Compound; Space group; Theory; Debye temperature (elastic) [K]
Cu₈In; Immm; PET-MAD-S 1.6 (machine-learned potential); 330.9